Simulation summary

| crystal | space group | system | functional | remark | E_f [eV] |
|---|---|---|---|---|---|
| V3GaN (vanadium gallium nitride) | Cmcm | neutral Ga vacancy defect (Va(Ga)), 30-atom cell, from the pure elements | PET-OMAD-S (machine-learned potential) | - | 2.61 |
| YWN3 (yttrium tungsten nitride) | R3c | neutral Y antisite on the W site (Y(W)), 40-atom cell, from the pure elements | PBEsol | doubtful | 3.61 |
| KNiIrCl6 (potassium nickel iridium chloride) | P312 | neutral Cl self-interstitial (Cl(i)), 27-atom cell, from the pure elements | HSE06 | doubtful: it includes the strain energy of another functional's geometry | 1.43 |
| Zn7S5SeTe | R3m | neutral Zn vacancy (site 6 of 7), 42-atom cell, from the pure elements | PBEsol | - | 3.36 |